First-principles data

- Mo(CO)6 on aminated m-HfO2(001) with 3.8 nm⁻² of bridging NH2 and 3.8 nm⁻² of bridging OH, undissociated, 0.95 molecules/nm²: r²SCAN+rVV10 (remark: the surface is metastable, as it has a lower form) adsorbate charge state from Bader charge analysis (net charge, electron gain negative) -0.03 e, vacuum-level change caused by the adsorbate -0.12 eV